DFT results

crystal & system & theory & remark & result \\
\hline
gaseous Zn(allyl)2 & name: bis(allyl)zinc & CCSD(T)//ωB97X-D3(BJ) & not checked against measurements & vertical ionization energy 8.18 eV; adiabatic ionization energy 7.76 eV; adiabatic electron affinity (the anion is rearranged) 0.01 eV; anion vertical detachment energy (the anion is rearranged) 0.76 eV \\
gaseous WS2 & name: tungsten disulfide & CCSD(T)//ωB97X-D3(BJ) & not checked against measurements; a ground state's spin is unsure; spin-contaminated & vertical ionization energy 8.04 eV \\
gaseous GaH2(NEt2) & name: (diethylamido)dihydridogallium & r²SCAN-D4//ωB97X-D3(BJ) & this method's mean absolute error is over its lab check's limit & vertical ionization energy 7.97 eV \\
gaseous MnF4 & name: manganese tetrafluoride & PBE0-D3(BJ)//ωB97X-D3(BJ) & not checked against measurements; the double hybrid and the other functionals disagree & vertical ionization energy 12.78 eV \\
gaseous NbCl4(NCO) & name: tetrachloro(isocyanato)niobium & PBE0-D3(BJ)//ωB97X-D3(BJ) & not checked against measurements & vertical ionization energy 10.71 eV; adiabatic ionization energy 9.91 eV; vertical electron affinity 2.78 eV; adiabatic electron affinity 3.13 eV; anion vertical detachment energy 3.41 eV \\
gaseous LaH(vinyl)2 & name: hydridodivinyllanthanum & r²SCAN-D4//ωB97X-D3(BJ) & not checked against measurements & vertical ionization energy 7.87 eV; adiabatic ionization energy (the cation is rearranged) 4.78 eV; vertical electron affinity 0.50 eV; adiabatic electron affinity 0.58 eV; anion vertical detachment energy 0.67 eV \\
gaseous Si(OH)(OEt)2 & name: diethoxo(hydroxo)silicon & r²SCAN-D4//ωB97X-D3(BJ) & not checked against measurements & vertical ionization energy 7.55 eV; adiabatic ionization energy 6.17 eV; vertical electron affinity 0.32 eV; adiabatic electron affinity 1.22 eV; anion vertical detachment energy 2.21 eV \\
gaseous thd & name: the neutral radical of the 2,2,6,6-tetramethyl-3,5-heptanedionato ligand & ωB97M-V//ωB97X-D3(BJ) & not checked against measurements & vertical ionization energy 9.30 eV; adiabatic ionization energy (the cation is rearranged) 6.04 eV; vertical electron affinity 2.33 eV; anion vertical detachment energy 3.12 eV \\